Calculated properties

tetragonal Y5AgZn4 in #123 / r2SCAN / ε2 at 3 eV excluding the intraband (Drude) term 11 / ε2 at 5 eV excluding the intraband (Drude) term 4.4
orthorhombic Sc6PtAg5 in #71 / r2SCAN / real relative permittivity (n² − k²) at 633 nm -3.4 / ε″(633 nm) 6.6